Zr6CuSn (Pm-3), +2% uniaxial strain along [111], other dimensions held
functional: r2SCAN
mean distance to the nearest neighbour: 2.816 Å
shortest distance from Sn to its first shell of neighbours: 3.118 Å
longest distance from Sn to its first shell of neighbours: 3.144 Å